Computed values

compound, symmetry, system, theory, result
K₂LiInAs₂, "Cmce, no. 64", "lithium on the potassium site, site 8f at 0 0.17 0.73, in the growth that favours it most", r2SCAN+rVV10 with HSE06 band edges, formation energy with Fermi level at valence band top (charge +2) 1.23 eV; formation energy with Fermi level at valence band top (charge 0) 0.33 eV
K₂NiO₂, "I4/mmm, no. 139", "(110) slab, top layer K₂NiO₂, then K₂NiO₂", r2SCAN+U, surface energy 0.24 J/m²